Computed values

At the DFT-PBEsol level, trigonal SrMnF₆ (space group P312) (on the lattice of CaMnF6) shows a calculated Eg of 2.34 eV. At the DFT-r2SCAN level, Bi2SbSe4 (space group Imma) (on the lattice of Bi2SbTe4) shows an average nearest-neighbor distance of 3.042 angstrom and a Se-site bond distance averaged over the first neighbor shell of 3.101 angstrom. According to TM, L12 PtNi₃ (space group Pm3̄m) has a cell volume per atom of 11.7 Å³/atom. At the rev-vdW-DF2 level, monoclinic NbCr₂Se₅S (space group Cm) shows a D(E) averaged from about 0.2 eV below to about 0.2 eV above EF of 0.467 states/eV per atom, a spin polarization near the Fermi level of 28.69 % and a maximum spin magnetic moment on a single atom of 2.486 μB. According to DFT-HSE06, cubic Ca₆Ga₂O (space group Fm3̄m) has a lowest q = 0 optical phonon frequency ν_opt (minus sign if imaginary) of -57.88 cm^-1. At the DFT-r2SCAN level, hexagonal HfNi₇ (space group P6̄m2) (+1.2% shear strain between [1-100] and [0001]) shows a magnetization M of 0.27 μB/atom. At the r2SCAN+D3(BJ) level, trigonal Zr₃Se₂Te₄ (space group P3̄m1) shows a D(E) averaged from about 0.2 eV below to about 0.2 eV above EF of 0.242 states/eV per atom. At the GFN1-xTB (tight binding) level, cubic Ir₇Sn (space group Fm3̄m) (+1.6% uniaxial strain along [110]) shows an E(ε) − E(0) of 3.983 meV atom⁻¹ and a σ_uniaxial (tensile > 0) of 4.852 GPa. When MoS2 (hexagonal, P63/mmc) at ambient pressure is measured, the refractive index is 4.7 (at 589 nm, single value for anisotropic crystal). At the DFT-HSE06 level, MoS2 (space group P-6m2) (at 2 GPa) shows a photon energy at which the absorption coefficient reaches 10 μm⁻¹ of 2.316 eV, a R(589 nm) of 38.42 %, a real part of the complex refractive index at 589 nm of 4.259, an optical constant k at λ = 589 nm of 0.088, a real part of the complex refractive index at 193 nm of 2.193 and an optical constant k at λ = 193 nm of 2.781. According to GAM, trigonal RuCo₂NiAl₂ (space group P3m1) has a D(E) averaged from about 0.2 eV below to about 0.2 eV above EF of 0.855 states/eV per atom, a spin polarization near the Fermi level of -65.87 % and a maximum spin magnetic moment on a single atom of 1.250 μB. According to PET-OMat-S+D3(BJ) (machine-learned potential), trigonal Al₆Se₅S (space group P3m1) (at 2 GPa) has a cell volume per atom of 22.7 Å³/atom. According to SG4, Sn2Ge5Te7 (space group R-3m) (+1% uniaxial strain along [0001]) (remark: doubtful: so small a gap may close between the k-points) has a calculated Eg of 0.02 eV. At the SevenNet-l3i5 (machine-learned potential) level, monoclinic Ba₂Y₂O₅ (space group P2₁/c) shows a lowest q = 0 optical phonon frequency ν_opt (minus sign if imaginary) of -52.75 cm^-1. At the DFT-PBEsol level, orthorhombic NdNiAl₂ (space group Cmcm) (+1% uniaxial strain along [001]) (remark: doubtful: the run may have ended in a false, metastable or unconverged electronic or spin state) shows a magnetization M of 0.91 μB/atom. At the DFT-PBEsol level, tetragonal Cs₂RuCl₅Br (space group I4mm) (-1.5% uniaxial strain along [100]) shows a cell volume per atom of 29.2 Å³/atom. At the SCAN level, SrLa2SnO6 (space group R-3) shows an electron band mass of 0.51 m_e.